Computed values

vdW-DF2 predicts that the point defect V$_\text{Pt}$[0] (site 1 of 2) in monoclinic Ni1 Pd2 Pt1 Si4 [Pm, monoclinic] (32-atom supercell) has a D(E) averaged from about 0.4 eV below to about 0.4 eV above E$_{F}$ of 0.294 states/eV per atom.

DFT-PBEsol gives the point defect Au$_\text{Pd}$ (next to 2 In, 3 Mn, 1 Pd and 6 Rh) in monoclinic In1 Mn1 Pd2 Rh2 [Pm, monoclinic] (12.5% Au doping) a D(E) averaged from about 0.4 eV below to about 0.4 eV above E$_{F}$ of 0.874 states/eV per atom, a spin polarization ratio near the Fermi energy of 23.72 %, a cell spin magnetic moment of 14.81 μ_B and a maximum site-projected spin moment of 3.544 μ_B.